[r²SCAN+D3(BJ)-ATM] Y₄ZnGa₃ in Pmm2, Zn_Y[0] (next to 6 Ga and 1 Zn), 32-atom simulation cell, with respect to the elemental phases: formation energy E_f = 2.14 eV